DFT results

Task: estimate the r2SCAN result for the (112) surface of BaPdIn2Sn [I4mm] (ending in Pd over BaIn2).
Answer: work function Φ 3.4 eV

Task: estimate the r2SCAN result for a Nb2RuPtSn2(110) slab [#122] (outermost layer Nb2RuPtSn2, subsurface Nb2RuPtSn2).
Answer: work function Φ 4.4 eV

Task: estimate the r2SCAN result for a Fe2NiPdN(110) slab [#123] (outermost layer 2 Fe, subsurface NiPdN).
Answer: work function Φ 3.8 eV

Q: What does r2SCAN give for the (101) surface of Ba5InGa2 [I4/mcm] (ending in Ga over Ba)?
A: The work function Φ is 2.5 eV.

Q: What does r2SCAN+rVV10 give for a NaCl-type lanthanum monotelluride(110) slab (outermost layer a half layer of LaTe, subsurface LaTe)?
A: The work function Φ is 2.8 eV.

Q: What does r2SCAN give for the (010) surface of NdRhSi2 [Cmcm] (ending in half a plane of Si over Nd)?
A: The work function Φ is 4.1 eV.

Task: estimate the r2SCAN result for a Hf2CN(0001) slab [#166] (outermost layer a half layer of N, subsurface Hf).
Answer: work function Φ 5.0 eV

Task: estimate the r2SCAN result for the (110) surface of Co8Ge [I4/mmm] (ending in Co2Ge over 3 Co).
Answer: work function Φ 4.3 eV

Task: estimate the r2SCAN result for a ZrOs2(0001) slab [#194] (outermost layer Os, subsurface Zr).
Answer: work function Φ 3.5 eV

Q: What does r2SCAN give for a Ca2Pt7AlP3(001) slab [#119] (outermost layer a half layer of Ca, subsurface Pt)?
A: The work function Φ is 3.4 eV.

Task: estimate the r2SCAN result for a Ti6Bi2As(11-20) slab [#189] (outermost layer Ti, subsurface 2 Ti, Ti and Bi2As).
Answer: work function Φ 3.8 eV

Task: estimate the r2SCAN result for a Sc4Pd3Zn(104) slab [#123] (outermost layer Sc4Pd3Zn, subsurface Sc4Pd3Zn).
Answer: work function Φ 3.6 eV

Task: estimate the r2SCAN result for a Pd5ZnSe(001) slab [#123] (outermost layer a half layer of Se, subsurface 2 Pd).
Answer: work function Φ 5.3 eV

Task: estimate the r2SCAN+rVV10 result for the (103) surface of NdScSb [I4/mmm] (ending in Sc over Sb).
Answer: work function Φ 3.4 eV

Task: estimate the r2SCAN result for a Sc4CSb2(101) slab [#139] (outermost layer a half layer of Sb, subsurface Sc).
Answer: work function Φ 3.6 eV

Q: What does r2SCAN give for a Sc9Al3N2(10-10) slab [#164] (outermost layer ScAl, subsurface 2 Sc)?
A: The work function Φ is 3.6 eV.